DFT results

Crystal; Case; Theory; Remark; Result
clean W(110); "reaction Hf(NEtMe)4 → C12H31HfN4* + H* (by C-H scission; Hf(NEtMe)4 = tetrakis(ethylmethylamido)hafnium) at a full inhibitor layer of butanethiol (bound by BuSH → C4H9S* + ½ H2; 6.1 per nm²), less one molecule per cell,, surface cell area 1.48 nm²"; rev-vdW-DF2//r2SCAN+rVV10; "not checked against measurements; a higher saddle may lie on the way; the reference layer relaxed to a lower form"; "ΔETS (vs. separated reactants) 2.04 eV; activation barrier relative to the adsorbed state 2.66 eV; shift of the transition-state energy by the inhibitor, inhibited less uninhibited surface, each at its best site 4.86 eV"
clean Cu(111); "reaction Ru(EtCp)2 → C14H17Ru* + H* (by C-H scission; Ru(EtCp)2 = bis(ethylcyclopentadienyl)ruthenium) at a full inhibitor layer of butyltrihydroxysilane (bound by Si(nBu)(OH)3 → SiC4H11O3* + ½ H2; 5.4 per nm²), surface cell area 1.48 nm²"; optB88-vdW//r2SCAN+rVV10; "not checked against measurements; a surface atom is drawn up, over an unknown barrier; from a constrained structure, not a true saddle; the reference layer relaxed to a lower form"; "ΔETS (vs. separated reactants) 3.03 eV; activation barrier relative to the adsorbed state 3.73 eV; shift of the transition-state energy by the inhibitor, inhibited less uninhibited surface, each at its best site 2.85 eV"
a-HfO2 with a surface OH coverage of 6.7 per nm²; "reaction [C6H6N]* + Hf(NO3)4 → NO3* + [C6H6N]Hf(NO3)3 at a full inhibitor layer of aniline (bound by aniline + OH* → C6H6N* + H2O; 4.2 per nm²), less one molecule per cell,, surface cell area 1.19 nm²"; r2SCAN+rVV10; "not checked against measurements; from a constrained structure, not a true saddle; one patch of a glass that a learned potential made"; "ΔETS (vs. separated reactants) 0.04 eV; activation barrier relative to the adsorbed state 0.86 eV"
amorphous SiO2 with 4.1 OH per nm²; "reaction [C8H17O3P]H* + Ru(EtCp)2 → [C8H17O3P]Ru(EtCp)* + EtCpH (Ru(EtCp)2 = bis(ethylcyclopentadienyl)ruthenium) at a full inhibitor layer of octylphosphonic acid (bound by OctPO3H2 + OH* → PC8H18O3* + H2O; 4.1 per nm²), less one molecule per cell,, 1.45 nm² cell"; r2SCAN+rVV10; "not checked against measurements; a higher saddle may lie on the way; from a constrained structure, not a true saddle; one patch of a glass that a learned potential made; the reference layer relaxed to a lower form; the slab has a lower form"; "ΔETS (vs. separated reactants) 2.13 eV; activation barrier relative to the adsorbed state 2.87 eV"
bare Ru(0001); "reaction Al(iBu)3 → C12H26Al* + H* (by C-H scission; Al(iBu)3 = triisobutylaluminium) at a full inhibitor layer of butanethiol (bound by BuSH → C4H9S* + ½ H2; 5.7 per nm²), 1.57 nm² cell"; rev-vdW-DF2//r2SCAN+rVV10; "not checked against measurements; from a constrained structure, not a true saddle; the inhibitors move aside, over an unknown barrier"; "ΔETS (vs. separated reactants) 3.29 eV; activation barrier relative to the adsorbed state 3.90 eV; shift of the transition-state energy by the inhibitor, inhibited less uninhibited surface, each at its best site 5.47 eV"
clean TiN(100) surface; "reaction Mo(cht)(CO)3 → Mo(cht)(CO)2* + CO* (Mo(cht)(CO)3 = tricarbonyl(cycloheptatriene)molybdenum) at a full inhibitor layer of aniline (bound by aniline → C6H6N* + ½ H2; 4.5 per nm²), surface cell area 1.78 nm²"; rev-vdW-DF2//r2SCAN+rVV10; "not checked against measurements; from a constrained structure, not a true saddle; the inhibitors move aside, over an unknown barrier"; "ΔETS (vs. separated reactants) 4.64 eV; activation barrier relative to the adsorbed state 5.08 eV; shift of the transition-state energy by the inhibitor, inhibited less uninhibited surface, each at its best site 5.22 eV"